DFT results

Formula, Space group, Case, Method, Remark, Result
Sr3CaO12, C2, +5.4% shear strain between [010] and [001], GLLB-SC, -, direction-averaged hole mass mh (harmonic mean) 2.768 m_0
Zn₃STe₂, Imm2, -, LDA, -, electron effective mass m* 0.10 m_0
AuNb, P4/mmm, -, r2SCAN, doubtful: two programs disagree under PBEsol, mean nearest-neighbor separation 2.881 Å
AgCuGeS₃, Cm, -, SevenNet-l3i5 (machine-learned potential), -, V/N 20.8 Å^3/atom
CdHg₂O₃, Cmc2₁, on the lattice of Hg2ZnO3, B1WC, doubtful, calculated E_gap 0.84 eV
Ga₄NPAs₂, Pmm2, -, CAM-B3LYP, -, calculated E_gap 3.30 eV
WSnAg₂O₆, R3, -, CHGNet 0.3.0+D3(BJ) (machine-learned potential), -, elastic stiffness constant C11 146.7 GPa; elastic stiffness constant C12 95.43 GPa; elastic stiffness constant C13 54.05 GPa; elastic stiffness constant C33 65.66 GPa; elastic stiffness constant C44 -1.00 GPa
ZnSn₄Se₂Te₃, R3m, -, r2SCAN, doubtful: the gap is so narrow that the bands may be inverted, direction-averaged hole mass mh (harmonic mean) 0.475 m_0